1. orthorhombic Mg3ZrAu2 (space group Pmc2_1), (110) slab, thickness t = 4.0 Å: HISS work function 3.66 eV
2. cubic Cu4Al (space group P2_13), Pb replacing Al, with 25% lead: optB88-vdW density of states within about 0.4 eV of the Fermi level 0.233 states/eV per atom
3. Mg5Pt2 (space group C2/c), (001) surface, 3.7 Å film: HSE06 work function 2.81 eV
4. trigonal TiMo3S2Te6 (space group P3m1), Bi replacing Te (site 1 of 6), substituted fraction x = 1/24: OFR2 density of states within about 0.4 eV of the Fermi level 0.298 states/eV per atom
5. triclinic Ca4Cu (space group P-1): PBEsol density of states within about 0.4 eV of the Fermi level 1.005 states/eV per atom
6. trigonal ZrTi2Pt9 (space group P-3m1): r2SCAN density 17.32 g/cm³, mean distance to the nearest neighbour 2.775 Å, lattice constant a 5.602 Å, lattice constant c 6.854 Å, mean distance from Ti to its 12 nearest neighbours 2.792 Å, mean distance from Zr to its 12 nearest neighbours 2.816 Å
7. Pb3SSe2 (space group P21/m), (010) surface, 4.3 Å film: TASK ionization energy 4.89 eV
8. tetragonal K2PtH4 (space group P4_2/mnm), (100) slab, thickness t = 11.1 Å: HSE06 distance between the film's outermost nuclei 10.47 Å, shortest distance between two atoms 1.640 Å
9. cubic Ti4C3O (space group Pm-3m): r2SCAN density 5.051 g/cm³, mean distance to the nearest neighbour 2.155 Å, lattice constant a 4.310 Å, mean distance from C to its 6 nearest neighbours 2.155 Å, mean distance from O to its 6 nearest neighbours 2.155 Å
10. tetragonal PdNiZn5 (space group P4/mmm), Al replacing Zn (14-fold site), substituted fraction x = 1/20: r2SCAN density of states within about 0.4 eV of the Fermi level 0.351 states/eV per atom
11. tetragonal Ti4NbCN4 (space group I4/mmm): PBEsol (remark: without LO-TO splitting) highest zone-center phonon 676 cm⁻¹
12. triclinic BaIrO5 (space group P-1), (010) slab, thickness t = 11.6 Å: HSE06 (remark: doubtful) calculated smallest direct gap 0.427 eV
13. LaCu2Bi2S2O4 (space group I4/mmm), neutral Cu-on-S antisite, 33-atom cell, from the pure elements: rVV10 formation energy 2.08 eV
14. trigonal barium disilicide, neutral interstitial H atom, 27-site supercell, μ_Ba at the Ba-rich limit: r²SCAN+SOC formation energy -0.06 eV
15. moissanite-6H (silicon carbide), Ge replacing C (site 3 of 3), substituted fraction x = 1/24: PBEsol substitution energy 4.68 eV
16. tetragonal Hf2MoGa5 (space group I4/mmm), neutral missing Ga atom (next to 8 Ga and 4 Hf), supercell size: 32 atoms, reference: pure elements: HSE06 (remark: doubtful: it includes the strain energy of another functional's geometry) formation energy 0.25 eV
17. monoclinic SrY2F8 (space group C2), (001) slab, thickness t = 10.3 Å: SevenNet-0 (machine-learned potential) surface energy 0.43 J/m²
18. Mg3PdGa2Al3 (space group P-62m), (10-10) surface, 5.9 Å film: PBEsol work function 3.96 eV
19. trigonal Na2IrF6 (sodium hexafluoroiridate(IV)) (space group P-31m), neutral missing Na atom, supercell size: 27 atoms, reference: pure elements: LDA (remark: doubtful: it includes the strain energy of another functional's geometry) formation energy 3.84 eV
20. Fe7Co (space group P-6m2), (11-20) surface, 4.9 Å film: PBEsol (remark: doubtful) density of states within about 0.2 eV of the Fermi level 2.257 states/eV per atom
21. monoclinic FrRbO4 (space group C2/m), (010) slab, thickness t = 6.4 Å: PBEsol work function 3.74 eV
22. orthorhombic W2Mo2Ir3Pt (space group Pmm2), neutral missing W atom, 32-atom supercell: HSE06 density of states within about 0.4 eV of the Fermi level 0.542 states/eV per atom
23. FeMn3Co2Pt4 (space group Amm2): PBEsol+DMFT (remark: not the ground state) largest lasting moment of a d shell in the paramagnet 3.813 μB, largest instantaneous moment of a d shell 3.934 μB
24. CaSnS2 (space group P4/nmm): r2SCAN formation energy -1.43 eV per atom
25. Ca4GeS5, thin (100)-oriented layer, approximately 9 Å thick, indexed in the ordered unit cell, with Cd on the outermost Ca sites: r2SCAN calculated band gap 1.60 eV
26. orthorhombic Ga5AlSb6 (space group Pmm2), neutral interstitial O atom, supercell size: 24 atoms, reference: pure elements: r²SCAN+D4 (remark: doubtful: it includes the strain energy of another functional's geometry) formation energy -2.32 eV
27. monoclinic InGaSe3 (space group Cc): HISS calculated band gap 2.16 eV
28. Hf3TiS2Se4Te2 (space group Cm): r²SCAN+D3(BJ) formation energy -1.41 eV per atom
29. triclinic Sn2S3Se (space group P-1), two-dimensional crystal, 2-layer: HSE06+D3 ionization energy 7.04 eV
30. orthorhombic Ti2ZnGe3 (space group Amm2), (010) slab, thickness t = 9.1 Å: HSE06 (remark: doubtful: it includes the strain energy of another functional's geometry) surface energy 1.96 J/m²
31. cubic RhAsS (space group P2_13), (110) slab, thickness t = 4.1 Å: HSEsol calculated smallest direct gap 0.629 eV
32. trigonal Sn3P2Se6 (space group P-3): PBEsol bulk modulus 38 GPa